First-principles data

| compound | symmetry | system | method | remark | result | experimental value |
|---|---|---|---|---|---|---|
| Ga₅BAs₆ | Cm | neutral point defect Liᵢ, 72-atom host supercell | DFT (PBEsol) | - | calculated widest gap near the Fermi level 0.257 eV; calculated gap between filled and empty levels 0.000 eV | - |
| WCo₃Al₂ | P4/mmm | - | DFT (PBEsol) | - | lowest optical phonon at the zone centre (negative if imaginary) 125.4 cm⁻¹ | - |
| Ga₃PAsSb | Pm | point defect Si_Ga (site 6 of 6), 1 in every 12 substituted | DFT (PBEsol) | doubtful | substitution energy 1.10 eV | - |
| Hf₂CrN₃ | P3̄m1 | - | OFR2 | - | density of states within about 0.4 eV of the Fermi level 0.282 states/eV per atom; spin polarisation near the Fermi level -30.17 %; largest spin moment on one atom 2.226 μB | - |
| ZnHfN₂ | I4̄2d | - | DFT (r2SCAN) | - | electron effective mass 0.61 m_e | - |
| Mg₆Y₂Zr | P6/mmm | neutral point defect Hᵢ, pure-element reservoirs, 27-atom supercell | DFT (PBEsol) | - | formation energy -0.70 eV | - |
| Sc₃Cu₃SiGe₂ | P6̄2m | - | DFT (PBEsol) | - | calculated band gap 0.00 eV | - |
| Sr₅AgZn₄(101) | P4/mmm | film thickness 7.5 Å | DFT (r2SCAN) | - | surface energy 0.68 J/m2 | - |
| Ge₅Si₄C(112̄0) | R3m | film thickness 3.8 Å | HISS | doubtful: it includes the strain energy of another functional's geometry | surface energy 0.84 J/m2 | - |
| HfZr₂S₄Se₂ | P3̄m1 | neutral point defect S_Se, 36-atom host supercell | mBEEF | - | calculated widest gap near the Fermi level 1.022 eV; calculated gap between filled and empty levels 1.022 eV | - |
| UI₂O₈ | P2₁/c | point defect S_O (site 2 of 4), 1 in every 32 substituted | DFT (r2SCAN) | - | substitution energy 3.52 eV | - |
| Fe4Ni5 | - | (100) film, about 11 Å thick ({110} on the underlying cubic axes), with Mn for the outermost Fe | HISS | doubtful: the cells may be in different spin or electronic states, so their differences needn't come from the stated change | work function 3.87 eV | - |
| Pb₆SSe₃Te₂ | C2/m | neutral point defect Pbᵢ, pure-element reservoirs, 36-atom supercell | DFT (r2SCAN) | doubtful | formation energy 2.20 eV | - |
| OI-HfO₂ | - | - | hybrid DFT (HSE06) | - | calculated band gap 5.96 eV | HfO2 (monoclinic, P21/c): band gap = 6.0 eV (approximate) |
| ilmenite-type MgGeO3 | R-3 | Co substituting for Mg, 12.5% Co | DFT (PBEsol) | - | calculated gap between filled and empty levels 0.514 eV | - |
| Si2GeO6 | Ima2 | - | DFT (PBEsol) | - | volume 13.8 Å³/atom | - |